Computed values

Q: What does r²SCAN+rVV10 give for the reaction Zr(CO)2* + 4 F* → Zr vacancy + ZrF4(CO)2(g) at a top Zr atom (originally bonded to 6 F) on β-ZrF4(100) (1.54 nm² cell) (remark: not checked against measurements)?
A: The desorption energy of the etch product is 3.71 eV.

Task: estimate the ωB97M-V//r²SCAN+rVV10 result for the reaction AlCl3(PMe3)2* + 3 H* (on O) → Al vacancy holding 3 H + AlCl3(PMe3)2(g) at a top Al atom (originally bonded to 3 O) on adsorbate-free α-Al₂O₃(0001) (simulation cell with a 1.37 nm² cross-section parallel to the surface) (remark: not checked against measurements; a state may be metastable).
Answer: desorption energy of the etch product 2.36 eV

Task: estimate the RPBE//r²SCAN+rVV10 result for the reaction HfCl* + 3 F* → Hf vacancy + HfF3Cl(g) at a top Hf atom (originally bonded to 6 F) on a-HfF₄ (simulation cell with a 1.39 nm² cross-section parallel to the surface) (remark: not checked against measurements; one site of one small amorphous model).
Answer: desorption energy of the etch product 0.59 eV

Task: estimate the r²SCAN+rVV10 result for the reaction Zn(py)2* + 2 F* → Zn vacancy + ZnF2(py)2(g) (py = pyridine) at a top Zn atom (originally bonded to 4 F and 1 O) on fluorinated wurtzite ZnO(10-10), with 11.9 F per nm² (1.34 nm² cell) (remark: not checked against measurements; the surface is metastable, as it has a lower form).
Answer: desorption energy of the etch product 3.57 eV

Task: estimate the RPBE//r²SCAN+rVV10 result for the reaction Mg(hfac)2* → Mg vacancy + Mg(hfac)2(g) at a top Mg atom (originally bonded to 5 Cl) on (101̄4) facet of MgCl₂ (simulation cell with a 1.56 nm² cross-section parallel to the surface) (remark: not checked against measurements).
Answer: desorption energy of the etch product -0.19 eV

Q: What does HSE06-D3(BJ)//r²SCAN+rVV10 give for the reaction Zr(NMe2)3* + F* → Zr vacancy + ZrF(NMe2)3(g) at a top Zr atom (originally bonded to already come out onto the surface, 6.4 Å from its site, and has 6 F) on fluorinated (1̄11) facet of m-ZrO₂ carrying 18.0 F per square nanometre (reconstructed surface, 1.33 nm² cell) (remark: not checked against measurements; includes a rearrangement of the surface; the surface has many rebuilt forms, and lower ones may exist; the surface is metastable, as it has a lower form)?
A: The desorption energy of the etch product is 2.91 eV.

Task: estimate the r²SCAN+rVV10 result for the reaction CoH2* → Co vacancy + CoH2(g) at a top Co atom (originally bonded to 5 Cl) on (101̄4) facet of CoCl₂ (simulation cell with a 1.49 nm² cross-section parallel to the surface) (remark: not checked against measurements; a state may be metastable; includes a rearrangement of the surface).
Answer: desorption energy of the etch product 2.90 eV

Q: What does ωB97M-V//r²SCAN+rVV10 give for the reaction Ga(C2H5)* + 2 F* → Ga vacancy + GaF2(C2H5)(g) at a top Ga atom (originally bonded to 3 F and 2 O) on fluorinated (010)-oriented beta-phase Ga₂O₃, fluorine areal density 11.6×10¹⁴ cm⁻² (simulation cell with a 1.37 nm² cross-section parallel to the surface) (remark: not checked against measurements; the surface is metastable, as it has a lower form)?
A: The desorption energy of the etch product is 4.44 eV.

Q: What does RPBE//r²SCAN+rVV10 give for the reaction Sc* + 3 F* → Sc vacancy + ScF3(g) at a top Sc atom (originally bonded to 6 F) on six-coordinated surface site of ScF₃(100) (simulation cell with a 1.62 nm² cross-section parallel to the surface) (remark: not checked against measurements; includes a rearrangement of the surface; the vacancy's form may be peculiar to r2SCAN+rVV10)?
A: The desorption energy of the etch product is 4.20 eV.

Q: What does RPBE//r²SCAN+rVV10 give for the reaction Al(PMe3)* + 3 F* → Al vacancy + AlF3(PMe3)(g) at a top Al atom (originally bonded to 5 F) on α-AlF3(11-20) (1.39 nm² cell) (remark: not checked against measurements)?
A: The desorption energy of the etch product is 1.67 eV.

Q: What does ωB97M-V//r²SCAN+rVV10 give for the reaction ZrCl* + 3 F* → Zr vacancy + ZrF3Cl(g) at a top Zr atom (originally bonded to 6 F) on (1̄11) surface of β-ZrF₄ (simulation cell with a 1.80 nm² cross-section parallel to the surface) (remark: not checked against measurements)?
A: The desorption energy of the etch product is 2.66 eV.

Q: What does HSE06-D3(BJ)//r²SCAN+rVV10 give for the reaction LaBr3* → La vacancy + LaBr3(g) at a top La atom (originally bonded to 9 F) on LaF3(0001) (1.33 nm² cell) (remark: not checked against measurements)?
A: The desorption energy of the etch product is 6.82 eV.